Simulation summary

[HSE06 on r2SCAN geometries] underdense amorphous InGaZnO₄ of density 4.75 g/cm³, In atom (bonded to 5 O; 2.76 Å from the defect) at interstitial H (charge -1; as a hydroxyl; nearest metals Zn at 2.3 Å, Ga at 2.3 Å, In at 2.6 Å, In at 2.8 Å and In at 2.8 Å) (remark: such values missed their lab check, which had only other elements; a learned potential made the glass; it may ionize in a larger cell; metals trap two of the electrons, and in HSE06 such forms are almost never as stable as charge +1; includes a lasting rearrangement of the glass): nuclear quadrupole interaction constant C_Q(¹¹⁵In) = 234 MHz
[LAK on r2SCAN geometries] amorphous In-Ga-Zn oxide (In:Ga:Zn = 10:1:1), In atom (bonded to 4 O; to 5 O without the defect; 2.25 Å from the defect) at an O vacancy (charge 0; the missing O was bonded to 3 In; nearest metals In at 1.4 Å, In at 2.1 Å, In at 2.2 Å, In at 3.2 Å and In at 3.6 Å) (remark: such values missed their lab check, which had only other elements; a learned potential made the glass): nuclear quadrupole interaction constant C_Q(¹¹⁵In) = -276 MHz